DFT results

When the gas-phase dissociative electron attachment e⁻ + InMe(NMe3) → In(NMe3) + CH3⁻ is calculated with CCSD(T)//ωB97X-D3(BJ) (remark: not checked against measurements), the thermochemical threshold energy at 0 K is 2.26 eV.

We ran r2SCAN meta-GGA on interstitial F at the coincidence interface of Si-terminated CoSi2(111) with Si-terminated 3C-SiC(111) (one solute atom per 1.10 nm², matched at 9:13 surface cells, rotated by 13.9°, SiC strained by 1.5% and 1.5%) (remark: this method missed its lab check; an idealized interface, with no sites tried inside the SiC; includes a transfer of charge that parted faces wouldn't have) and found that its Rice-Wang change in the work of separation per solute atom (negative if embrittling) (solute on the SiC fracture surface) is -3.09 eV and its change in the work of separation per area (solute on the SiC fracture surface) is -0.45 J/m².

We ran HSE06 on r2SCAN geometries on an O atom (bonded to 3 In and 1 Ga; to 3 In without the defect; 2.60 Å from the defect) at interstitial H (charge -1; as H on metal; nearest metals In at 1.8 Å, In at 1.9 Å, Zn at 2.6 Å, Ga at 2.8 Å and In at 3.4 Å) in a-InGaZnO₄ (low density, 5.24 g/cc) (remark: such values missed their lab check; a learned potential made the glass; usually not the lowest form at this charge; includes a lasting rearrangement of the glass) and found that its quadrupole coupling C_Q of ¹⁷O is 3.00 MHz.

When one Mo atom on free-standing monolayer 1H-MoS2 with a vacancy of one Mo and all its six S neighbours is calculated with r2SCAN+rVV10 (remark: this method missed its lab check; the empty opening is metastable), the binding energy (at its deepest site, against the free atom, positive if bound) is 6.50 eV, the energy relative to the free atom (at the transition state for passing through) is -5.95 eV, the energy relative to bulk Mo (at its deepest site) is -0.51 eV, the energy relative to bulk Mo (at the transition state for passing through) is 0.04 eV, the energy relative to an adatom on the pristine sheet (at its deepest site) is -5.32 eV and the energy relative to an adatom on the pristine sheet (at the transition state for passing through) is -4.77 eV.